Compound & Space group & Theory & Remark & Formation energy [eV per atom] & measured \\
\hline
Li$_{2}$Hg$_{2}$Sn$_{2}$Sb$_{3}$As & Fmm2, No. 42 & SevenNet-l3i5 (machine-learned potential) & - & -0.1 & - \\
Fe6InO8 & Fm-3m & PBE+U & - & -1.5 & - \\
Ru$_{2}$Cu & I4/mcm, No. 140 & PET-OMat-S (machine-learned potential) & - & 0.4 & - \\
Mg$_{2}$GeSiN$_{4}$ & P2$_{1}$, No. 4 & PET-OMat-S (machine-learned potential) & - & -0.9 & - \\
YLuO$_{3}$ & P3m1, No. 156 & revPBE & - & -3.5 & - \\
ordered BiTe$_{0.5}$Se$_{0.5}$ & P3m1, No. 156 & r²SCAN+D4 & doubtful: it includes the strain energy of another functional's geometry & -0.3 & - \\
YAuH$_{2}$O$_{4}$ & Pm, No. 6 & SevenNet-0 (machine-learned potential) & - & -1.4 & - \\
D022 Mn3Ga & I4/mmm & r²SCAN & doubtful: it includes the strain energy of another functional's geometry & -0.1 & - \\
ordered In$_{0.75}$Sc$_{0.25}$N & Pm, No. 6 & PET-OMat-S (machine-learned potential) & - & -0.4 & - \\
TaCu & R-3m & revPBE & doubtful: it includes the strain energy of another functional's geometry & 0.3 & - \\
ordered Cd$_{0.4}$Zn$_{0.6}$S & R3m, No. 160 & rSCAN & doubtful: it includes the strain energy of another functional's geometry & -0.9 & - \\
Cd$_{3}$PSb & Pmm2, No. 25 & GGA-PBE & doubtful: it includes the strain energy of another functional's geometry & 0.1 & - \\
CoP & P6$_{3}$/mmc, No. 194 & LDA & - & -0.7 & CoP (Pnma): formation enthalpy = -35 kcal/mol, or -0.759 eV/atom (298 K) \\
Pb$_{2}$FeSe$_{2}$Te & P3m1, No. 156 & r²SCAN & doubtful: it includes the strain energy of another functional's geometry & -0.3 & - \\
ordered ZnSe$_{0.8}$Te$_{0.2}$ & I$\bar{4}$m2, No. 119 & r²SCAN & - & -0.8 & - \\
wurtzite InAs & P63mc & PET-OMat-S (machine-learned potential) & - & -0.2 & InAs (F-43m): formation enthalpy = -58.6 kJ/mol, or -0.304 eV/atom (298 K) \\